Simulation summary

According to r2SCAN+rVV10, NaSn2As2 [R-3m] (wavelength: 633, thickness: 10) has a lowest plasma energy ħω_p over all polarisations of 1.96 eV, an intermediate-to-maximum principal plasma frequency ratio of 1, a photon-energy span of the optically clear window above the lowest-lying plasmon mode of 0.18 eV, a reflectivity at 633 nm of 40 %, a −ε_1/ε_2 at 633 nm of 0.00 and a color coordinate L* of 71.
According to r2SCAN meta-GGA, Mg2Zr6CN7 [Fm-3m, cubic] has a lowest plasma energy ħω_p over all polarisations of 5.45 eV, an intermediate-to-maximum principal plasma frequency ratio of 1, a solar absorptance α_s (flat surface) of 47 %, a light transmittance τ_v of a layer of thickness 200 nm under daylight illumination of 7 %, a −ε_1/ε_2 at 555 nm of 0.00 and a reflectivity at 555 nm of 13 %.
According to r2SCAN meta-GGA, La3AlO5 [P4/mmm, tetragonal] has a lowest plasma energy ħω_p over all polarisations of 1.14 eV, an intermediate-to-maximum principal plasma frequency ratio of 1, a solar absorptance α_s (flat surface) of 57 %, a light transmittance τ_v of a layer of thickness 10 nm under daylight illumination of 74 %, a −ε_1/ε_2 at 633 nm of 0.51 and a reflectivity at 633 nm of 51 %.
According to r2SCAN meta-GGA, Li2Ti3N4 [R-3m, rhombohedral] has a lowest plasma energy ħω_p over all polarisations of 1.10 eV, an intermediate-to-maximum principal plasma frequency ratio of 1, a solar absorptance α_s (flat surface) of 48 %, a light transmittance τ_v of a layer of thickness 10 nm under daylight illumination of 75 %, a −ε_1/ε_2 at 633 nm of 0.00 and a reflectivity at 633 nm of 23 %.
At the r2SCAN meta-GGA level, Mg3Zr12N16 [Im-3m, cubic] shows a lowest plasma energy ħω_p over all polarisations of 5.03 eV, an intermediate-to-maximum principal plasma frequency ratio of 1, a solar absorptance α_s (flat surface) of 44 %, a light transmittance τ_v of a layer of thickness 10 nm under daylight illumination of 80 %, a −ε_1/ε_2 at 633 nm of 0.00 and a reflectivity at 633 nm of 8 %.
According to r2SCAN meta-GGA, Sr7Bi2F10 [I4/mmm] has a lowest plasma energy ħω_p over all polarisations of 0.00 eV, an intermediate-to-maximum principal plasma frequency ratio of 1, a solar absorptance α_s (flat surface) of 51 %, a light transmittance τ_v of a layer of thickness 10 nm under daylight illumination of 99 %, a −ε_1/ε_2 at 633 nm of 0.00 and a reflectivity at 633 nm of 60 %.
At the DFT (PBEsol) level, La2Nb12W3O37 [C2/m, monoclinic] (wavelength: 633, thickness: 10) shows a lowest plasma energy ħω_p over all polarisations of 0.90 eV, an intermediate-to-maximum principal plasma frequency ratio of 0.31, a photon-energy span of the optically clear window above the lowest-lying plasmon mode of 0.00 eV, a reflectivity at 633 nm of 27 %, a −ε_1/ε_2 at 633 nm of 0.23 and a color coordinate L* of 43.
According to r2SCAN meta-GGA, K12TaO6 [R-3, rhombohedral] has a lowest plasma energy ħω_p over all polarisations of 1.66 eV, an intermediate-to-maximum principal plasma frequency ratio of 1, a solar absorptance α_s (flat surface) of 64 %, a light transmittance τ_v of a layer of thickness 10 nm under daylight illumination of 89 %, a −ε_1/ε_2 at 633 nm of 0.02 and a reflectivity at 633 nm of 19 %.
At the r2SCAN meta-GGA level, La2ZnO2 [I4/mmm, tetragonal] shows a lowest plasma energy ħω_p over all polarisations of 1.61 eV, an intermediate-to-maximum principal plasma frequency ratio of 1, a solar absorptance α_s (flat surface) of 60 %, a light transmittance τ_v of a layer of thickness 10 nm under daylight illumination of 71 %, a −ε_1/ε_2 at 633 nm of 0.00 and a reflectivity at 633 nm of 21 %.
According to r2SCAN meta-GGA, CsBa5Ta4Nb2O18 [P4/mmm, tetragonal] has a lowest plasma energy ħω_p over all polarisations of 2.83 eV, an intermediate-to-maximum principal plasma frequency ratio of 1, a solar absorptance α_s (flat surface) of 41 %, a light transmittance τ_v of a layer of thickness 10 nm under daylight illumination of 97 %, a −ε_1/ε_2 at 633 nm of 2.29 and a reflectivity at 633 nm of 66 %.
According to r2SCAN meta-GGA, Cu12Al17 [I-43m, cubic] (wavelength: 1240, thickness: 10) has a lowest plasma energy ħω_p over all polarisations of 5.59 eV, an intermediate-to-maximum principal plasma frequency ratio of 1, a reflectivity at 1240 nm of 84 %, a −ε_1/ε_2 at 1240 nm of 0.87, a color coordinate L* of 89 and a color coordinate a* of 0.00.
According to r2SCAN meta-GGA, Ta3SeS8 [P21/m, monoclinic] has a lowest plasma energy ħω_p over all polarisations of 0.76 eV, an intermediate-to-maximum principal plasma frequency ratio of 0.36, a solar absorptance α_s (flat surface) of 60 %, a −ε_1/ε_2 at 1064 nm of 0.00, a reflectivity at 1064 nm of 39 % and a difference in reflectivity between polarization directions at a wavelength of 1064 nm of 51 points.
According to r2SCAN meta-GGA, K5Te [Pmmn, orthorhombic] has a lowest plasma energy ħω_p over all polarisations of 1.45 eV, an intermediate-to-maximum principal plasma frequency ratio of 0.64, a solar absorptance α_s (flat surface) of 58 %, a light transmittance τ_v of a layer of thickness 10 nm under daylight illumination of 89 %, a −ε_1/ε_2 at 633 nm of 0.32 and a reflectivity at 633 nm of 28 %.
At the r2SCAN meta-GGA level, Ti7O9N2 [C2/m, monoclinic] shows a lowest plasma energy ħω_p over all polarisations of 1.25 eV, an intermediate-to-maximum principal plasma frequency ratio of 0.51, a solar absorptance α_s (flat surface) of 60 %, a light transmittance τ_v of a layer of thickness 200 nm under daylight illumination of 3 %, a −ε_1/ε_2 at 555 nm of 0.00 and a reflectivity at 555 nm of 19 %.
According to r2SCAN meta-GGA, RbBa3Ca12Nb16O48 [Pmmm, orthorhombic] has a lowest plasma energy ħω_p over all polarisations of 4.10 eV, an intermediate-to-maximum principal plasma frequency ratio of 0.99, a solar absorptance α_s (flat surface) of 41 %, a light transmittance τ_v of a layer of thickness 10 nm under daylight illumination of 98 %, a −ε_1/ε_2 at 633 nm of 1.99 and a reflectivity at 633 nm of 63 %.
At the r2SCAN meta-GGA level, Sr21Nd6O26 [I4/mmm, tetragonal] shows a lowest plasma energy ħω_p over all polarisations of 2.12 eV, an intermediate-to-maximum principal plasma frequency ratio of 1, a solar absorptance α_s (flat surface) of 59 %, a light transmittance τ_v of a layer of thickness 200 nm under daylight illumination of 10 %, a −ε_1/ε_2 at 555 nm of 0.00 and a reflectivity at 555 nm of 8 %.